First-principles data

According to r2SCAN + spin-orbit coupling, free holes in AgRhSe2 [R-3m] (remark: The undoped crystal's own electrons and holes change the coefficient by 10 μV/K or more up to 10¹⁸ per cm³ at 300 K, up to 10²⁰ at 600 K and up to 10²⁰ at 900 K, and the second set's often at heavier doping and lower temperature too. Those values, of which some even have their sign reversed, hang on the gap, and on giving electrons and holes the same relaxation time. r2SCAN usually makes a gap too narrow. HSE06 gives these bands a gap of 0.70 eV) has a S (900 K, doping 1e+18 cm⁻³) of -228 μV/K, a S (900 K, doping 1e+19 cm⁻³) of -212 μV/K, a S (900 K, doping 1e+20 cm⁻³) of 66 μV/K and a S (900 K, doping 1e+21 cm⁻³) of 171 μV/K.

At the r2SCAN + spin-orbit coupling level, mobile electrons in KP [P212121] shows a S (900 K, doping 1e+18 cm⁻³) of -623 μV/K, a S (900 K, doping 1e+19 cm⁻³) of -426 μV/K, a S (900 K, doping 1e+20 cm⁻³) of -235 μV/K and a S (900 K, doping 1e+21 cm⁻³) of -85 μV/K.

According to r2SCAN + spin-orbit coupling, free holes in Ba4AgSb3O12 [Im-3m] (remark: The undoped crystal's own electrons and holes change the coefficient by 10 μV/K or more up to 10¹⁹ per cm³ at 600 K and up to 10²⁰ at 900 K, and the second set's often at heavier doping and lower temperature too. Those values, of which some even have their sign reversed, hang on the gap, and on giving electrons and holes the same relaxation time. r2SCAN usually makes a gap too narrow. HSE06 gives these bands a gap of 1.23 eV) has a S (900 K, doping 1e+18 cm⁻³) of -183 μV/K, a S (900 K, doping 1e+19 cm⁻³) of -90 μV/K, a S (900 K, doping 1e+20 cm⁻³) of 324 μV/K and a S (900 K, doping 1e+21 cm⁻³) of 183 μV/K.

According to r2SCAN + spin-orbit coupling, holes in La2Si2O7 [C2/m] has a S (900 K, doping 1e+18 cm⁻³) of 845 μV/K, a S (900 K, doping 1e+19 cm⁻³) of 647 μV/K, a S (900 K, doping 1e+20 cm⁻³) of 449 μV/K and a S (900 K, doping 1e+21 cm⁻³) of 254 μV/K.

According to r2SCAN + spin-orbit coupling, mobile electrons in SrY2S4 [Cmcm] has a S (900 K, doping 1e+18 cm⁻³) of -587 μV/K, a S (900 K, doping 1e+19 cm⁻³) of -389 μV/K, a S (900 K, doping 1e+20 cm⁻³) of -201 μV/K and a S (900 K, doping 1e+21 cm⁻³) of -58 μV/K.

According to r2SCAN + spin-orbit coupling, free holes in pyrite-type PbO2 (remark: The undoped crystal's own electrons and holes change the coefficient by 10 μV/K or more up to 10²¹ per cm³ at 300 K, up to 10²¹ at 600 K and up to 10²¹ at 900 K, and the second set's often at heavier doping and lower temperature too. Those values, of which some even have their sign reversed, hang on the overlap, and on giving electrons and holes the same relaxation time. r2SCAN can close a real gap. HSE06 gives these bands no gap) has a S (900 K, doping 1e+18 cm⁻³) of -42 μV/K, a S (900 K, doping 1e+19 cm⁻³) of -40 μV/K, a S (900 K, doping 1e+20 cm⁻³) of -27 μV/K and a S (900 K, doping 1e+21 cm⁻³) of 91 μV/K.

According to r2SCAN + spin-orbit coupling, mobile electrons in ordered Mg0.5Zn0.5S [Pmn21] has a S (900 K, doping 1e+18 cm⁻³) of -461 μV/K, a S (900 K, doping 1e+19 cm⁻³) of -268 μV/K and a S (900 K, doping 1e+20 cm⁻³) of -108 μV/K.

At the HSE06 + spin-orbit coupling level, free holes in CuSnIrS4 [Imma] shows a S (900 K, doping 1e+18 cm⁻³) of 730 μV/K, a S (900 K, doping 1e+19 cm⁻³) of 532 μV/K, a S (900 K, doping 1e+20 cm⁻³) of 335 μV/K and a S (900 K, doping 1e+21 cm⁻³) of 150 μV/K.

According to r2SCAN + spin-orbit coupling, free holes in B32 LiAl (remark: The undoped crystal's own electrons and holes change the coefficient by 10 μV/K or more up to 10²⁰ per cm³ at 300 K, up to 10²¹ at 600 K and up to 10²¹ at 900 K, and the second set's often at heavier doping and lower temperature too. Those values, of which some even have their sign reversed, hang on the overlap, and on giving electrons and holes the same relaxation time. r2SCAN can close a real gap. HSE06 gives these bands no gap) has a S (900 K, doping 1e+18 cm⁻³) of -27 μV/K, a S (900 K, doping 1e+19 cm⁻³) of -27 μV/K, a S (900 K, doping 1e+20 cm⁻³) of -23 μV/K and a S (900 K, doping 1e+21 cm⁻³) of 20 μV/K.

At the r2SCAN + spin-orbit coupling level, electrons in Al2SnO(BO3)2 [R32] shows a S (900 K, doping 1e+18 cm⁻³) of -789 μV/K, a S (900 K, doping 1e+19 cm⁻³) of -590 μV/K, a S (900 K, doping 1e+20 cm⁻³) of -392 μV/K and a S (900 K, doping 1e+21 cm⁻³) of -192 μV/K.

According to r2SCAN + spin-orbit coupling, mobile electrons in LaOS [Cmce] has a S (900 K, doping 1e+18 cm⁻³) of -795 μV/K, a S (900 K, doping 1e+19 cm⁻³) of -596 μV/K, a S (900 K, doping 1e+20 cm⁻³) of -398 μV/K and a S (900 K, doping 1e+21 cm⁻³) of -198 μV/K.

According to r2SCAN + spin-orbit coupling, electrons in In3AlSb4 [P-43m] (remark: The undoped crystal's own electrons and holes change the coefficient by 10 μV/K or more up to 10¹⁸ per cm³ at 900 K, and the second set's often at heavier doping and lower temperature too. Those values hang on the gap, and on giving electrons and holes the same relaxation time. r2SCAN usually makes a gap too narrow. HSE06 gives these bands a gap of 0.60 eV) has a S (900 K, doping 1e+18 cm⁻³) of -245 μV/K, a S (900 K, doping 1e+19 cm⁻³) of -217 μV/K and a S (900 K, doping 1e+20 cm⁻³) of -159 μV/K.

According to r2SCAN + spin-orbit coupling, holes in DyCuPb [P63mc] (remark: The undoped crystal's own electrons and holes change the coefficient by 10 μV/K or more up to 10²⁰ per cm³ at 300 K, up to 10²⁰ at 600 K and up to 10²¹ at 900 K, and the second set's often at heavier doping and lower temperature too. Those values, of which some even have their sign reversed, hang on the overlap, and on giving electrons and holes the same relaxation time. r2SCAN can close a real gap. In the DFT code and without spin-orbit coupling, HSE06 gives these bands no gap) has a S (900 K, doping 1e+18 cm⁻³) of -34 μV/K, a S (900 K, doping 1e+19 cm⁻³) of -34 μV/K, a S (900 K, doping 1e+20 cm⁻³) of -32 μV/K and a S (900 K, doping 1e+21 cm⁻³) of 13 μV/K.

According to r2SCAN + spin-orbit coupling, electrons in Sr6YSc(BO3)6 [R-3] (remark: The electrons are so heavy that they may hop rather than move in bands, which the calculation assumes) has a S (900 K, doping 1e+18 cm⁻³) of -798 μV/K, a S (900 K, doping 1e+19 cm⁻³) of -600 μV/K, a S (900 K, doping 1e+20 cm⁻³) of -401 μV/K and a S (900 K, doping 1e+21 cm⁻³) of -199 μV/K.

At the HSE06 + spin-orbit coupling level, free holes in Bi4Ti3O12 [Pc] shows a S (900 K, doping 1e+18 cm⁻³) of 785 μV/K, a S (900 K, doping 1e+19 cm⁻³) of 587 μV/K, a S (900 K, doping 1e+20 cm⁻³) of 388 μV/K and a S (900 K, doping 1e+21 cm⁻³) of 190 μV/K.

At the HSE06 + spin-orbit coupling level, mobile electrons in TeS2O8 [C2/m] shows a S (900 K, doping 1e+18 cm⁻³) of -662 μV/K, a S (900 K, doping 1e+19 cm⁻³) of -464 μV/K, a S (900 K, doping 1e+20 cm⁻³) of -271 μV/K and a S (900 K, doping 1e+21 cm⁻³) of -107 μV/K.